DFT results

[DFT-r2SCAN] reduced-density amorphous InGaZnO₄ (ρ = 5.24 g cm⁻³), O atom (bonded to 2 In and 1 Ga; 2.68 Å from the defect) at an O vacancy (charge 0; the missing O was bonded to 1 Ga and 3 Zn; nearest metals Ga at 1.6 Å, Zn at 1.7 Å, Zn at 2.5 Å, Zn at 2.6 Å and Zn at 3.7 Å) (remark: not checked against measurements; a learned potential made the glass; with the core hole its sign may differ): initial-state O 1s core-level shift (CLS) from the mean O binding energy in the defect-free film = -0.01 eV, change in the atom's initial-state O 1s binding energy on introducing the defect = -0.13 eV